Calculated properties

* IrIn3 (space group No. 62), evaluated at temperature T = 300 K: r²SCAN (remark: metallic, and in good metals electrons carry most of the heat; the lattice part leaves out scattering by electrons, so may be too high) phonon thermal conductivity 2.1 W/m-K, kL (no isotope scattering) 2.1 W/m-K, phonon thermal conductivity κph in grains of size 100 nm 1.5 W/m-K, thermal diffusivity α (lattice only) 1.1 mm²/s, CV per unit volume 1.93 MJ/(m³ K), heat-capacity-weighted anharmonic linewidth (% of frequency) 2.3
* Ni2Mn3O8 (space group C2/m), at 600 K: r2SCAN+U κL along a 7.5 W/m-K, κ_lat (b axis) 14 W/m-K, κL,c 14 W/m-K
* MnGeTeO6 (space group P312), at 300 K: r2SCAN+U κL along a 13 W/m-K, κ_lat (b axis) 13 W/m-K, κL,c 5.9 W/m-K
* SrGeWO6 (space group No. 149), evaluated at temperature T = 300 K: r²SCAN κL along a 4.7 W/m-K, κ_lat (b axis) 4.7 W/m-K, κL,c 3.0 W/m-K
* AuInS (space group No. 14), evaluated at temperature T = 300 K: r²SCAN phonon thermal conductivity 7.6 W/m-K, kL (no isotope scattering) 7.6 W/m-K, phonon thermal conductivity κph in grains of size 100 nm 3.8 W/m-K, thermal diffusivity α (lattice only) 4.5 mm²/s, CV per unit volume 1.68 MJ/(m³ K), heat-capacity-weighted anharmonic linewidth (% of frequency) 0.96
* Al2GeO5 (space group No. 63), evaluated at temperature T = 600 K: r²SCAN κL along a 5.4 W/m-K, κ_lat (b axis) 5.3 W/m-K, κL,c 5.4 W/m-K
* Cd2GeP4 (space group No. 62), evaluated at temperature T = 600 K: r²SCAN κL along a 1.5 W/m-K, κ_lat (b axis) 3.2 W/m-K, κL,c 2.0 W/m-K
* Ga2SiSe (space group No. 122), evaluated at temperature T = 600 K: r²SCAN κL along a 5.4 W/m-K, κ_lat (b axis) 5.4 W/m-K, κL,c 5.0 W/m-K
* CsTlO2 (space group R-3m), at 300 K: r²SCAN κL along a 3.6 W/m-K, κ_lat (b axis) 3.6 W/m-K, κL,c 2.5 W/m-K
* Ag2Al2TeS3 (space group No. 5), evaluated at temperature T = 300 K: r²SCAN κL along a 0.80 W/m-K, κ_lat (b axis) 0.73 W/m-K, κL,c 0.81 W/m-K
* Cd2Si2As3P (space group No. 5), evaluated at temperature T = 300 K: r²SCAN κL along a 7.7 W/m-K, κ_lat (b axis) 8.5 W/m-K, κL,c 9.0 W/m-K
* Zn2GeSiP4 (space group No. 82), evaluated at temperature T = 600 K: r²SCAN κL along a 14 W/m-K, κ_lat (b axis) 14 W/m-K, κL,c 13 W/m-K
* scheelite-type YAsO4 (space group I41/a), at 300 K: r²SCAN phonon thermal conductivity 12 W/m-K, kL (no isotope scattering) 12 W/m-K, phonon thermal conductivity κph in grains of size 100 nm 8.1 W/m-K, thermal diffusivity α (lattice only) 4.5 mm²/s, CV per unit volume 2.58 MJ/(m³ K), heat-capacity-weighted anharmonic linewidth (% of frequency) 1.1
* IrP3O9 (space group No. 2), evaluated at temperature T = 600 K: r²SCAN κL along a 2.6 W/m-K, κ_lat (b axis) 2.6 W/m-K, κL,c 2.8 W/m-K
* BaVS3 (barium vanadium trisulfide) (space group No. 9), evaluated at temperature T = 600 K: r²SCAN phonon thermal conductivity 0.67 W/m-K, kL (no isotope scattering) 0.67 W/m-K, phonon thermal conductivity κph in grains of size 100 nm 0.62 W/m-K, thermal diffusivity α (lattice only) 0.39 mm²/s, CV per unit volume 1.70 MJ/(m³ K), heat-capacity-weighted anharmonic linewidth (% of frequency) 7.0
* Na2Ba2UO2S4 (space group No. 2), evaluated at temperature T = 300 K: r²SCAN phonon thermal conductivity 0.95 W/m-K, kL (no isotope scattering) 0.95 W/m-K, phonon thermal conductivity κph in grains of size 100 nm 0.82 W/m-K, thermal diffusivity α (lattice only) 0.59 mm²/s, CV per unit volume 1.61 MJ/(m³ K), heat-capacity-weighted anharmonic linewidth (% of frequency) 7.9
* Ba2Zn2Bi2O (space group No. 194), evaluated at temperature T = 300 K: r2SCAN+rVV10 phonon thermal conductivity 2.6 W/m-K, kL (no isotope scattering) 2.7 W/m-K, phonon thermal conductivity κph in grains of size 100 nm 1.9 W/m-K, thermal diffusivity α (lattice only) 1.8 mm²/s, CV per unit volume 1.45 MJ/(m³ K), heat-capacity-weighted anharmonic linewidth (% of frequency) 1.6
* KYCu2O4 (space group No. 123), evaluated at temperature T = 600 K: r²SCAN phonon thermal conductivity 4.4 W/m-K, kL (no isotope scattering) 4.4 W/m-K, phonon thermal conductivity κph in grains of size 100 nm 3.4 W/m-K, thermal diffusivity α (lattice only) 1.4 mm²/s, CV per unit volume 3.03 MJ/(m³ K), heat-capacity-weighted anharmonic linewidth (% of frequency) 5.7
* Cu2ScAlO4 (space group No. 164), evaluated at temperature T = 600 K: r²SCAN κL along a 6.8 W/m-K, κ_lat (b axis) 6.8 W/m-K, κL,c 11 W/m-K
* Mg7NiO8 (space group No. 123), evaluated at temperature T = 600 K: r2SCAN+U κL along a 16 W/m-K, κ_lat (b axis) 16 W/m-K, κL,c 16 W/m-K
* Mg2(SeO3)F2 (space group No. 62), evaluated at temperature T = 300 K: r²SCAN phonon thermal conductivity 6.6 W/m-K, kL (no isotope scattering) 6.7 W/m-K, phonon thermal conductivity κph in grains of size 100 nm 4.7 W/m-K, thermal diffusivity α (lattice only) 2.4 mm²/s, CV per unit volume 2.71 MJ/(m³ K), heat-capacity-weighted anharmonic linewidth (% of frequency) 1.4
* Al4SiO8 (space group No. 12), evaluated at temperature T = 300 K: r²SCAN phonon thermal conductivity 28 W/m-K, kL (no isotope scattering) 28 W/m-K, phonon thermal conductivity κph in grains of size 100 nm 17 W/m-K, thermal diffusivity α (lattice only) 10 mm²/s, CV per unit volume 2.70 MJ/(m³ K), heat-capacity-weighted anharmonic linewidth (% of frequency) 1.0
* LiB6C (space group No. 38), evaluated at temperature T = 600 K: r²SCAN κL along a 23 W/m-K, κ_lat (b axis) 16 W/m-K, κL,c 25 W/m-K
* Ca2La3Sb3O14 (space group No. 166), evaluated at temperature T = 600 K: r²SCAN phonon thermal conductivity 1.8 W/m-K, kL (no isotope scattering) 1.8 W/m-K, phonon thermal conductivity κph in grains of size 100 nm 1.6 W/m-K, thermal diffusivity α (lattice only) 0.65 mm²/s, CV per unit volume 2.79 MJ/(m³ K), heat-capacity-weighted anharmonic linewidth (% of frequency) 7.0